cubic MgZn₇Se₈ (space group F-43m), Ir substituting for Zn (IrZn), an ordered alloy, on the 4b site with 4 Se neighbours at a mean 2.47 Å | DD-RSH-CAM | maximum stable charge state 2 e | lowest stable net charge -1 e
antimonselite (antimony selenide), Sc substituting for Sb (ScSb), on the 4c site with 5 Se neighbours at a mean 2.84 Å | HSE06 hybrid DFT (remark: a charge may not be stable; a further charge may be stable) | maximum stable charge state 2 e | lowest stable net charge 0.00 e
monoclinic BiSbTe₃ (space group P2/m), interstitial Li (Liᵢ), an ordered alloy | HSE06 hybrid DFT (remark: a lower state may be missing; this method missed its lab check) | maximum stable charge state 1 e | lowest stable net charge 0.00 e
NH2 on Te's site in free-standing monolayer 2H-MoTe2 | HSE06 hybrid DFT | highest stable charge state 1 e | lower end of the range of stable charges -1 e
tetragonal InAlP₂ (space group P-4m2), vanadium substituting for Al | HSE06 hybrid DFT (remark: this method missed its lab check) | maximum stable charge state 0.00 e | lowest stable net charge -1 e
cubic InAl₃P₄ (space group P-43m), vanadium substituting for Al, an ordered alloy | r2SCAN with HSE06 band edges (remark: this method missed its lab check) | maximum stable charge state 1 e | lowest stable net charge -1 e
rhombohedral lanthanum aluminate, vanadium substituting for Al | DD-RSH-CAM (remark: this method missed its lab check) | maximum stable charge state 2 e | lowest stable net charge -1 e
Mg3CdTe4 (space group P-43m), C on Mg's site, an ordered alloy | DD-RSH-CAM | maximum stable charge state 2 e | lowest stable net charge -3 e
Nb adsorbed on free-standing single-layer 2H-WSe₂ | HSE06 hybrid DFT (remark: a charge is only barely stable) | highest stable charge state 1 e | lower end of the range of stable charges -1 e
cubic aluminum antimonide, vanadium substituting for Al | r2SCAN+rVV10 with HSE06 band edges (remark: a further charge may be stable; this method missed its lab check) | maximum stable charge state 0.00 e | lowest stable net charge -1 e
alpha-quartz germanium oxide, gadolinium atom occupying a germanium lattice site | DD-RSH-CAM (remark: the carriers may be the host's own; a charge may not be stable; a further charge may be stable; this method missed its lab check) | maximum stable charge state 3 e
tetragonal GaAlSb₂ (space group P-4m2), Re substituting for Ga (ReGa), an ordered alloy | DD-RSH-CAM | maximum stable charge state 1 e
cubic Ga₃AlP₄ (space group P-43m), Ag substituting for Ga (AgGa), an ordered alloy | HSE06 hybrid DFT (remark: a charge may not be stable) | maximum stable charge state 1 e
zinc-blende CdS (space group F-43m), interstitial K | DD-RSH-CAM (remark: a lower state may be missing; this method missed its lab check) | maximum stable charge state 1 e | lowest stable net charge 0.00 e
rock-salt lead selenide, interstitial F (Fᵢ) | DD-RSH-CAM (remark: a lower state may be missing; this method missed its lab check) | maximum stable charge state 0.00 e | lowest stable net charge -1 e
zinc-blende gallium phosphide (space group F-43m), Li substituting for Ga (LiGa) | HSE06 hybrid DFT (remark: a further charge may be stable) | maximum stable charge state 0.00 e | lowest stable net charge -2 e
cristobalite-like germanium diselenide (space group I-42d), I substituting for Se (ISe) | r2SCAN+rVV10 with HSE06 band edges (remark: a further charge may be stable; this method missed its lab check) | maximum stable charge state 1 e | lowest stable net charge -1 e
monoclinic InAl₇N₈ (space group Cm), Mg substituting for In (MgIn), an ordered alloy | DD-RSH-CAM (remark: a further charge may be stable; this method missed its lab check) | maximum stable charge state 1 e
zinc-blende InSb (space group F-43m), interstitial Au | DD-RSH-CAM (remark: a lower state may be missing; this method missed its lab check) | maximum stable charge state 1 e | lowest stable net charge 0.00 e
wurtzite indium nitride, Pt substituting for In (PtIn) | r2SCAN with HSE06 band edges (remark: a lower state may be missing; a further charge may be stable; this method missed its lab check) | maximum stable charge state 3 e
luzonite-type Ga0.75Al0.25As, bismuth atom occupying an aluminum lattice site, ordered alloy | DD-RSH-CAM | maximum stable charge state 2 e | lowest stable net charge 0.00 e
alpha-arsenic triselenide, Ag substituting for As (AgAs), on the 4e site with 3 Se neighbours at a mean 2.42 Å | HSE06 hybrid DFT (remark: a further charge may be stable) | maximum stable charge state 2 e | lowest stable net charge -2 e
stibnite Sb2S3 (space group Pnma), C on Sb's site, on the 4c site with 5 S neighbours at a mean 2.70 Å | r2SCAN+rVV10 with HSE06 band edges (remark: this method missed its lab check) | maximum stable charge state 1 e | lowest stable net charge -1 e
rhombohedral Bi₃SbTe₆ (space group R-3m), B substituting for Te (BTe), an ordered alloy, on the 3a site with 6 Bi neighbours at a mean 3.26 Å | DD-RSH-CAM (remark: a charge may not be stable; a further charge may be stable; this method missed its lab check) | maximum stable charge state 5 e | lowest stable net charge -3 e